First-principles data

- BiEuBa$_2$O$_6$ (R$\bar{3}$, rhombohedral): r2SCAN meta-GGA energy of formation -2.5 eV per atom
- KNiFeF6 (P4mm): r²SCAN+U energy of formation -2.6 eV per atom
- NiBi2 (Pbcm): DFT (PBEsol) energy of formation 0.0 eV per atom
- OsMn$_2$RaO$_6$ (P1, triclinic): r2SCAN meta-GGA energy of formation -1.9 eV per atom
- TaULiO$_6$ (P312, trigonal): r2SCAN meta-GGA energy of formation -3.0 eV per atom
- PbKSb (P6$_3$mc, hexagonal): r2SCAN meta-GGA energy of formation -0.4 eV per atom
- AlInPoTe$_4$ (I$\bar{4}$, tetragonal): r²SCAN+rVV10 energy of formation -0.4 eV per atom
- OsZrSi (Ima2, orthorhombic): r2SCAN meta-GGA energy of formation -0.9 eV per atom
- TaIn$_3$S$_4$ (I$\bar{4}$3m, cubic): DFT (PBE) energy of formation -0.6 eV per atom
- LiOsO2F2 (I41md): r²SCANh energy of formation -2.0 eV per atom
- BeLiBO$_3$ (P1, triclinic): r2SCAN meta-GGA energy of formation -2.6 eV per atom
- BaSiB$_2$O$_6$ (R$\bar{3}$, rhombohedral): r2SCAN meta-GGA energy of formation -2.9 eV per atom